Computed values

crystal & space group & functional & remark & enthalpy of formation [eV atom⁻¹] & experiment \\
\hline
orthorhombic HfSi & Cmmm, No. 65 & rSCAN & doubtful: it includes the strain energy of another functional's geometry & -0.45 & HfSi (Pnma): formation enthalpy = -34 kcal/mol (298 K, listed as formation energy) \\
triclinic Sc$_2$Li$_2$SiGe$_3$O$_{12}$ & P1, No. 1 & DFT-PBE & - & -2.41 & - \\